{"formula": "BiSb5Se9", "case": "two-dimensional structure", "xc": "HSE06+D3(BJ)", "remark": "doubtful: it includes the strain energy of another functional's geometry", "mixing enthalpy ΔH_mix with respect to Bi2Se3 and Sb2Se3 in the same 2D structure [meV/atom]": -0.914}